Calculated properties

NaTi₂Ta₂N₅ in C2/m, (201)-oriented surface by DFT (PBEsol) -> vacuum work function 2.33 eV
Co₂NiPt₃ in Cmmm, (010)-oriented surface by r2SCAN meta-GGA -> vacuum work function 5.04 eV
La3Ge2 in R-3, (11-26) surface by r2SCAN meta-GGA -> vacuum work function 2.84 eV
PbYO in P4/nmm, (101)-oriented surface by r2SCAN meta-GGA -> vacuum work function 3.58 eV
Ir2Ge5 in C2/c, (10-1) surface by r2SCAN meta-GGA -> vacuum work function 4.56 eV
TiAsS₂ in P-3m1, (0001)-oriented surface by r2SCAN meta-GGA -> vacuum work function 5.87 eV
Eu₃IrC₄ in C2/m, (001)-oriented surface by r2SCAN+rVV10 -> vacuum work function 2.29 eV
Zr₂Mo₂C₃ in C2/m, (001)-oriented surface by r2SCAN meta-GGA -> vacuum work function 4.00 eV
ScTi₂GeN₂ in P6₃/mmc, (10-10)-oriented surface by r2SCAN meta-GGA -> vacuum work function 3.37 eV
Ta₃SiTe₆ in Pnma, (010)-oriented surface by r2SCAN+rVV10 -> vacuum work function 4.81 eV
MgTi8O6 in P2/m, (001) surface by r2SCAN meta-GGA -> vacuum work function 4.35 eV
Ti4Mo3Co in R-3m, (11-20) surface by r2SCAN meta-GGA -> vacuum work function 4.48 eV
Ti₂AuN in Cmcm, (150)-oriented surface by r2SCAN meta-GGA -> vacuum work function 3.87 eV
La₃Al in I4/mmm, (112)-oriented surface by DFT (PBEsol) -> vacuum work function 3.19 eV
Zr₃Ru₂OsB₃ in P2/m, (201)-oriented surface by r2SCAN meta-GGA -> vacuum work function 4.17 eV
SrMnO3 in Pm-3m, (211) surface by r2SCAN meta-GGA -> vacuum work function 4.55 eV
LaTiN₂ in Pmmn, (101)-oriented surface by r2SCAN meta-GGA -> vacuum work function 2.57 eV
Rb₂Na in P6₃/mmc, (10-13)-oriented surface by r2SCAN+rVV10 -> vacuum work function 2.05 eV
AcSnGe in Imma, (015)-oriented surface by r2SCAN meta-GGA -> vacuum work function 3.56 eV
Y₅Pd₃ in P6₃/mcm, (10-12)-oriented surface by r2SCAN meta-GGA -> vacuum work function 3.17 eV
Sc₂Zr₃Si₃ in P6₃/mcm, (10-12)-oriented surface by r2SCAN meta-GGA -> vacuum work function 3.68 eV
ZrIrBe in P-62m, (20-21)-oriented surface by r2SCAN meta-GGA -> vacuum work function 4.14 eV
Cs₂Sr₂Nb₃O₁₀ in I4/mmm, (001)-oriented surface by r2SCAN+rVV10 -> vacuum work function 1.93 eV
Zn₄ScTe₆ in C2/m, (001)-oriented surface by r2SCAN+rVV10 -> vacuum work function 6.33 eV
Pt₂GaO₆ in P4₂/mnm, (100)-oriented surface by r2SCAN meta-GGA -> vacuum work function 6.95 eV
Bi3Pd3O11 in Pn-3, (100) surface by r2SCAN meta-GGA -> vacuum work function 5.54 eV
Nb₃S₄ in P6₃/m, (11-20)-oriented surface by r2SCAN meta-GGA -> vacuum work function 4.72 eV
TiMoAl₂ in I4/mmm, (213)-oriented surface by r2SCAN meta-GGA -> vacuum work function 4.16 eV
NiCu₂Be₂ in P4/mbm, (100)-oriented surface, non-spin-polarized by r2SCAN meta-GGA -> vacuum work function 4.67 eV
NiRhBi₄ in P2/m, (110)-oriented surface, non-spin-polarized by r2SCAN meta-GGA -> vacuum work function 4.38 eV
BaNi2P4 in Fddd, (133) surface, no spin by r2SCAN meta-GGA -> vacuum work function 3.71 eV
ScTa₂N₂ in R-3m, (01-15)-oriented surface by r2SCAN meta-GGA -> vacuum work function 3.22 eV